DFT results

When Mo$_3$TaZr$_2$ (R$\bar{3}$m) is calculated with r2SCAN, the Mo–Mo nearest-neighbor distance is 2.68 angstrom, the shortest Ta–Mo bond length is 2.73 angstrom and the shortest Zr–Ta bond length is 3.15 angstrom. We ran HSE06 on Mn3SnBr8 (R-3m) and found that its calculated electronic band gap is 3.43 eV. When NpTh$_2$BaN$_5$ (Immm) is calculated with r2SCAN, the cell volume per atom is 17.6 Å^3/atom. We ran r2SCAN on AgIrSc$_2$ (Fm$\bar{3}$m) and found that its unscreened Drude plasma frequency ħω_p is 4.66 eV, its lowest volume plasmon energy E$_p$ is 12.63 eV, its plasmonic FOM (−Re ε/Im ε) at 633 nm is 0.25, its solar absorptance of an opaque sample is 45 %, its T$_{vis}$ of a 10 nm film is 42 % and its ⟨ε$_2$^inter⟩ (800–2500 nm) is 29. When Mg2Zn2In (P4/mbm) is calculated with r2SCAN, the g(E$_F$) is 0.32 per eV per atom. We ran r2SCAN+U on FeBa$_2$O$_4$ (I4/mmm) and found that its net spin moment is 0.57 Bohr magnetons per atom. When Sn$_3$AlPd$_4$La$_2$ (P$\bar{4}$m2) is calculated with r2SCAN, the optical absorption per unit volume of a small spherical particle in water between 400 and 700 nm is 26 μm²/μm³ and the optical absorption per unit volume of a small spherical particle in water between 700 and 1350 nm is 7.4 μm²/μm³. When UCrKO$_6$ (P2$_1$/c) is calculated with r2SCAN+U, the energy above the convex hull is 0.0 meV/atom and the mass per unit volume is 5.03 g cm⁻³. When MnGe$_2$Te$_4$ (R$\bar{3}$m) is calculated with r2SCAN+rVV10 (remark: metallic, and in good metals electrons carry most of the heat), the Pugh's ductility index (B/G) is 1.80, the speed of sound (longitudinal) is 3.13 km s⁻¹, the shear wave velocity is 1.77 km s⁻¹, the v$_m$ is 1.97 km s⁻¹, the θ$_{Debye}$ is 195 K and the minimum phonon thermal conductivity is 0.41 W/(m·K). When Zn$_2$Ag$_3$Ca (P6$_3$/mmc) is calculated with r2SCAN, the average Bader volume of Ca is 14.1 Å^3, the average Bader volume of Ag is 22.0 Å^3 and the average Bader volume of Zn is 17.2 Å^3. We ran r2SCAN+rVV10 on CrZr3Se8 (R-3m) and found that its g(E$_F$) is 0.37 per eV per atom. When Ga$_6$Ti$_{10}$C (P$\bar{3}$1m) is calculated with r2SCAN, the number of electrons in occupied 3d states per Ti atom is 2.8, the occupied Ti 3d band centre relative to E$_F$ is -1.47 eV, the number of electrons in occupied 4s states per Ga atom is 1.2, the occupied Ga 4s band centre relative to E$_F$ is -6.51 eV, the number of electrons in occupied 4p states per Ga atom is 2.6 and the occupied Ga 4p band centre relative to E$_F$ is -2.18 eV. We ran r2SCAN on Pt$_5$GeP (P4/mmm) and found that its density of states at the Fermi level with spin-orbit coupling is 0.42 per eV per atom. When AlTi$_4$Sb (C2/m) is calculated with r2SCAN, the maximum ρλ over the transport axes is 37.9 ×10⁻¹⁶ Ω m² and the spin polarization of the current is 3 %. When Sn$_2$H$_3$CPO$_3$Cl$_2$ (P$\bar{1}$) is calculated with r2SCAN+rVV10, the electron effective mass along b is 0.46 m_e, the m$_e$* at 2° from the (100) plane normal is 4.8 m_e and the conduction-band effective mass at 3° from the normal to the (001) plane is 27 m_e. We ran r2SCAN shifted to the HSE06 gap on Tl$_3$PO$_4$ (P6$_3$) and found that its lowest photon energy with direct absorption coefficient α$_{dir}$ ≥ 1 μm⁻¹ is 3.99 eV, its calculated absorption onset relative to the band gap is 0.55 eV, its lowest photon energy with direct absorption coefficient α$_{dir}$ ≥ 10 μm⁻¹ is 4.13 eV, its α at 589 nm (direct transitions only) is 0.00 per μm and its ideal PCE at 0.5 μm absorber thickness (direct transitions only) is 0.0 %.